Computed values

Q: What does r2SCAN+rVV10 give for Al (111) on Pt<sub>2</sub>B (0001)?
A: The work of separation is 3.87 J/m², the shortest distance across is 2.45 Å and the contact potential is -1.30 eV.

Q: What does r2SCAN+rVV10 with HSE06 band edges give for PbS (110) with an AlWO<sub>4</sub> (20-1) overlayer?
A: The valence offset (film less substrate) is -2.06 eV and the conduction offset (film less substrate) is -0.174 eV.

Task: estimate the r2SCAN+rVV10 with HSE06 band edges result for F-43m CdS(110) on Ia-3 Mg3P2(110).
Answer: valence offset (film less substrate) -0.649 eV and conduction offset (film less substrate) -0.770 eV

Task: estimate the r²SCAN result for Al1 Cd1 Cu1 Te3 in Cm, No. 8.
Answer: density 5.44 g/cm³, energy above competing phases 17 meV/atom and cohesive energy 3.02 eV/atom

Q: What does r²SCAN give for cubic double perovskite Ba<sub>2</sub>YBiO<sub>6</sub>?
A: The net magnetic moment is 0.00 μB/atom.

Task: estimate the r²SCAN result for the a-SiO<sub>2</sub>/a-HfO<sub>2</sub> interface with Eu–Ga oxide interlayer (cation ratio 50:50) (remark: a learned potential made the glass).
Answer: threshold shift -0.156 V, added thickness 2.35 Å and energy per cation from its crystalline oxide 0.017 eV

Q: What does r2SCAN+rVV10 with HSE06 band edges give for I4/mmm Sr2TiO4(110) on R-3 Ba2BiSbO6(10-14), fit 2?
A: The valence offset (film less substrate) is -1.26 eV and the conduction offset (film less substrate) is -0.432 eV.

Q: What does r2SCAN+rVV10 with HSE06 band edges give for CaCO<sub>3</sub> (10-14) with an AlN (11-20) overlayer?
A: The valence offset (film less substrate) is 1.08 eV and the conduction offset (film less substrate) is -0.409 eV.